Task: estimate the r2SCAN meta-GGA result for TiNpAcO6 in P312.
Answer: average volume per atom 15.2 Å³/atom